Simulation summary

HfGeSiO₆ (P2, no. 3)
functional: AM05
computed bandgap: 4.32 eV

CsCl-type HfRu, ε_biax = -3% in the (110) plane
functional: revPBE
computed bandgap: 0.00 eV